Calculated properties

HSE12s predicts that the Ge2Nb2Ni(100) surface in C2/m, no. 12 (thickness t = 17.1 Å) (remark: doubtful: it includes the strain energy of another functional's geometry) has a surface energy of 2.07 J/m².

DFT (PBEsol) gives the (001) surface of Ta5Ru6Ni in Immm (19.1 Å film) a surface energy of 2.80 J/m².

r2SCAN meta-GGA gives the IrNi5(010) surface in Amm2, no. 38 (thickness t = 7.6 Å) a surface energy of 2.39 J/m².

DFT (PBEsol) gives the rubidium hexachlorotellurate(101) surface in I4/m, no. 87 (thickness t = 11.8 Å) a surface energy of 0.06 J/m².

MACE-MPA-0 (machine-learned potential) predicts that the PtPu2(001) surface in Pnma, no. 62 (thickness t = 4.6 Å) has a surface energy of 0.80 J/m².

WC predicts that the ordered In0.5Ga0.25Al0.25Te(100) surface in C2, no. 5 (thickness t = 7.0 Å) (remark: doubtful: it includes the strain energy of another functional's geometry) has a surface energy of 0.38 J/m².

r²SCAN+rVV10 gives the CuLuO2(11-20) surface in R-3m, no. 166 (thickness t = 5.1 Å) a surface energy of 1.47 J/m².

HSE06 hybrid DFT gives the PdZn5(010) surface in Cmmm, no. 65 (thickness t = 17.3 Å) (remark: doubtful: it includes the strain energy of another functional's geometry) a surface energy of 1.12 J/m².

r2SCAN meta-GGA gives the ordered TiIn0.8Al0.2(110) surface in P4/mmm, no. 123 (thickness t = 8.3 Å) a surface energy of 1.44 J/m².

DFT (PBEsol) gives the C3NbTaV(110) surface in I4mm, no. 107 (thickness t = 4.4 Å) a surface energy of 1.83 J/m².

MACE-MPA-0 (machine-learned potential) predicts that the PtRh4Ta5(101) surface in P4/mmm, no. 123 (thickness t = 11.2 Å) has a surface energy of 2.47 J/m².

r²SCAN+SOC gives the Al5Ir4Nb(110) surface in P4/mmm, no. 123 (thickness t = 8.4 Å) (remark: doubtful: it includes the strain energy of another functional's geometry) a surface energy of 2.11 J/m².

HISS predicts that the ordered Ga0.6Al0.4P0.8Sb0.2(010) surface in Cm, no. 8 (thickness t = 3.9 Å) (remark: doubtful: it includes the strain energy of another functional's geometry) has a surface energy of 0.68 J/m².

MS-PBEl predicts that the As2Cs2In2O(110) surface in C2/m, no. 12 (thickness t = 12.1 Å) (remark: doubtful: it includes the strain energy of another functional's geometry) has a surface energy of 0.33 J/m².

HSE06 hybrid DFT gives the (10-10) surface of K2Mg2Si2O7 in P-31m (13.2 Å film) a surface energy of 0.69 J/m².

HSE06 hybrid DFT gives the BaBr3Rb(100) surface in Pmmn, no. 59 (thickness t = 12.2 Å) a surface energy of 0.20 J/m².

r²SCAN+rVV10 predicts that the CaSr5(010) surface in Pmmn, no. 59 (thickness t = 18.7 Å) has a surface energy of 0.52 J/m².

r2SCAN meta-GGA predicts that the Ga6Mn5(010) surface in Immm, no. 71 (thickness t = 9.2 Å) has a surface energy of 1.41 J/m².

EAM (force field) gives the Pt5W(100) surface in Cmmm, no. 65 (thickness t = 7.8 Å) a surface energy of 2.16 J/m².

r²SCAN+rVV10 gives the MgNiSi(010) surface in Pnma, no. 62 (thickness t = 4.0 Å) a surface energy of 1.56 J/m².

DFT (PBEsol) gives the (100) surface of MgMnGe in P4/nmm (3.8 Å film) a surface energy of 1.46 J/m².

MS-PBEl predicts that the Rh2Ru(001) surface in I4/mmm, no. 139 (thickness t = 5.7 Å) (remark: doubtful: it includes the strain energy of another functional's geometry) has a surface energy of 2.51 J/m².

HSE06 hybrid DFT gives the Al3Ge2Mg3Zn(10-10) surface in P-62m, no. 189 (thickness t = 17.5 Å) (remark: doubtful: it includes the strain energy of another functional's geometry) a surface energy of 0.79 J/m².

LAK gives the tin dioxide(001) surface in Fd-3m, no. 227 (thickness t = 4.5 Å) (remark: doubtful: it includes the strain energy of another functional's geometry) a surface energy of 1.06 J/m².